Compound	Case	Method	Remark	Result
Si-site Mg at the Σ11 symmetric tilt grain boundary with (113) boundary plane and [1-10] tilt axis in fluorite CoSi₂	one solute atom per 0.94 nm²	DFT (r2SCAN)	not checked against measurements	lowest segregation energy, referenced to a substitutional site in bulk CoSi₂ (negative values favour segregation) -1.24 eV
Ti substituting for Co at the coincidence interface of Si-terminated CoSi2(111) with Ta-terminated WC-type TaN(0001)	substituting on the most compressed Co site, one solute atom per 0.86 nm², matched at 7:12 surface cells, rotated by 10.9°, TaN strained by -2.2% and -2.2%	DFT (r2SCAN)	not checked against measurements; an idealized interface, with no sites tried inside the TaN; the solute relaxes over 1 Å off that site	E_seg relative to a substitutional site in bulk CoSi₂ (negative if bound) -0.15 eV
Ru substituting for Co at the coincidence interface of Si-terminated CoSi2(111) with β-Si3N4(0001)	one solute atom per 0.49 nm², matched at 4:1 surface cells, rotated by 0°, Si3N4 strained by -1.2% and -1.2%	RPBE	not checked against measurements; an idealized interface, with no sites tried inside the Si3N4	lowest segregation energy, referenced to a substitutional site in bulk CoSi₂ (negative values favour segregation) -0.92 eV
Co incorporated on the Si sublattice where Si-terminated CoSi₂(111) meets Ti(0001) in a coincidence lattice	one antisite atom per 0.86 nm², matched at 7:12 surface cells, rotated by 10.9°, Ti strained by -2.2% and -2.2%	RPBE	not checked against measurements; an idealized interface, with no sites tried inside the Ti; the partner has distorted; the interface was relaxed in a higher electronic state	lowest segregation energy, referenced to a substitutional site in bulk CoSi₂ (negative values favour segregation) -0.19 eV